formula & symmetry & method & remark & ΔE_f [eV/atom] \\
\hline
Au₂BiSn & P6̄m2, no. 187 & MS2 & doubtful: it includes the strain energy of another functional's geometry & -0.13 \\
AlPSe₄ & I4̄, no. 82 & PBEsol & - & -0.35 \\
Ni₃PtAl₄ & Im3̄m, no. 229 & PBEsol & - & -0.73 \\
LaIrSi₃ & I4mm, no. 107 & PBE & - & -0.85 \\
Ta2Ag & P-3m1 & RPBE & doubtful: it includes the strain energy of another functional's geometry & 0.43 \\
Nb2MoB6 & R-3m & vdW-DF-C09 & - & -0.66 \\
TaHfC2 & P-3m1 & PET-OMAD-S (machine-learned potential) & - & -0.42 \\
TiHfCN & P4/mmm, no. 123 & SevenNet-0 (machine-learned potential) & - & -1.43 \\